DFT results

Q: What does r²SCAN+D3(BJ) give for monoclinic HfI₆V (C2/m) (+1.5% (0001) biaxial strain)?
A: The net moment is 0.00 μB/atom.

Task: estimate the BLYP result for orthorhombic CuO₄Sr₂Zn (Amm2).
Answer: net moment 0.00 μB/atom

Q: What does DFT-LDA give for monoclinic I₆Pb₂V (C2/m)?
A: The net moment is 0.33 μB/atom.

Task: estimate the HSE06 hybrid DFT result for TiPdNiGa (F-43m) (on the lattice of TiPdNiAl).
Answer: net moment 0.13 μB/atom

Q: What does r²SCAN+D3(BJ) give for trigonal HfSe₂Te₂V (P-3m1)?
A: The net moment is 0.21 μB/atom.

Q: What does PBEsol+SOC give for tetragonal Al₂Fe₃Ga (P4/mmm) (remark: doubtful)?
A: The net moment is 0.09 μB/atom.

Task: estimate the DFT (PBEsol) result for antiperovskite tetracobalt nitride (-2% [111] uniaxial strain).
Answer: net moment 1.23 μB/atom

Task: estimate the PBE0 result for orthorhombic F₄FeLi (Cmmm).
Answer: net moment 0.00 μB/atom